Calculations on PtSn3S8 in R-3m, #166 with PBE yield a formation energy from the elements of -0.38 eV per atom.
With PBE, we obtain for TiSi (titanium monosilicide) in Cmmm, #65 (ε_[100] = +2%, uniaxial) a lattice constant a of 3.730 angstrom, a length of lattice vector b of 4.129 angstrom, a length of lattice vector c of 3.800 angstrom, a calculated density of 4.310 g/cm³, a mean NN distance of 2.663 angstrom and a minimum first-shell distance around Ti of 2.663 angstrom. As measured, unstrained TiSi (FeB type, Pnma) has a density of 4.34 g/cm³.
Calculations on Sb in Pm-3m with PBE+D4 yield a bulk elastic modulus of 60 GPa. In experiments on Sb (trigonal, R-3m), the bulk modulus is 40.4 GPa (single crystal, 295 K, Reuss value from single-crystal elastic constants).
Calculations on cubic perovskite calcium titanium trioxide with PBE (remark: without LO-TO splitting) yield a maximum zone-center phonon frequency (no LO-TO splitting) of 560 1/cm.